Computed values

- cubic BaSnO₃ (Pm-3m): DFT-r2SCAN crystal cohesive energy 5.20 eV per atom
- scheelite-type BaMoO4 (I41/a): r²SCAN+rVV10 crystal cohesive energy 6.06 eV per atom
- InBr (Cmcm), using the r2SCAN-rVV10 relaxed structure: AFQMC crystal cohesive energy 2.82 eV per atom
- beta-LiAl (Fd-3m): DFT-r2SCAN crystal cohesive energy 2.78 eV per atom
- Ba₈Sn₄S₁₅ (Pca2₁): r²SCAN+rVV10 crystal cohesive energy 4.63 eV per atom
- Be2SiO4 (R-3): DFT-r2SCAN crystal cohesive energy 6.39 eV per atom
- MnP-type RhGe: r²SCAN+rVV10 crystal cohesive energy 5.51 eV per atom
- K₂B₄O₇ (P-1): DFT-r2SCAN crystal cohesive energy 6.13 eV per atom
- β-NaFeO2-type LiGaSe₂: r²SCAN+rVV10 crystal cohesive energy 3.55 eV per atom
- C15 NbCr₂: DFT-r2SCAN crystal cohesive energy 4.30 eV per atom
- MoPt2-type VPt₂ (Immm): r²SCAN+rVV10 crystal cohesive energy 6.34 eV per atom
- Rh₂TiSn (I4/mmm): r²SCAN+rVV10 crystal cohesive energy 5.81 eV per atom
- Nb: DFT-r2SCAN crystal cohesive energy 6.43 eV per atom [measured: cohesive energy 175 kcal/mol (298 K)]
- Ba2YGaTe5 (Cmc21): r²SCAN+rVV10 crystal cohesive energy 4.26 eV per atom
- Ca2Ta2O7 (C2): DFT-r2SCAN crystal cohesive energy 6.95 eV per atom
- α-KNO₃ (Pnma): DFT-r2SCAN crystal cohesive energy 3.89 eV per atom [measured: cohesive energy 1804.1 kJ/mol (enthalpy of atomisation at 298.15 K)]
- AlVTe₂O₈ (P2₁/c): DFT-r2SCAN crystal cohesive energy 4.92 eV per atom
- L21 Mn₂VAl: r²SCAN+rVV10 crystal cohesive energy 4.26 eV per atom
- zircon-type LuPO4 (I41/amd): DFT-r2SCAN crystal cohesive energy 6.41 eV per atom
- CsYCdSe3 (Cmcm): DFT-r2SCAN crystal cohesive energy 3.86 eV per atom
- TiBe12 (I4/mmm): r²SCAN+rVV10 crystal cohesive energy 4.12 eV per atom
- Sr₂YbNbO₆ (P2₁/c): r²SCAN+rVV10 crystal cohesive energy 6.36 eV per atom
- alpha-Cd₃As₂ (I4₁/acd): r²SCAN+rVV10 crystal cohesive energy 2.17 eV per atom
- FeGa₃ (P4₂/mnm), at the r2SCAN geometry: diffusion Monte Carlo crystal cohesive energy 3.03 eV per atom
- Zn₃As₂ (P4₂/nmc): r²SCAN+rVV10 crystal cohesive energy 2.43 eV per atom
- SbTeI (C2/m): DFT-r2SCAN crystal cohesive energy 2.28 eV per atom
- Ti2InC (P63/mmc): r²SCAN+rVV10 crystal cohesive energy 5.86 eV per atom
- rhombohedral CsGeBr3 (R3m): DFT-r2SCAN crystal cohesive energy 2.95 eV per atom
- Rb₄Ge(P₂Se₆)₂ (Pca2₁): r²SCAN+rVV10 crystal cohesive energy 3.23 eV per atom
- BiCdO2Cl (P21/m): DFT-r2SCAN crystal cohesive energy 3.45 eV per atom
- Cu₂ZnSnSe₄ (I-42m): r²SCAN+rVV10 crystal cohesive energy 3.48 eV per atom
- Ba₃V₂O₈ (R-3m): DFT-r2SCAN crystal cohesive energy 6.08 eV per atom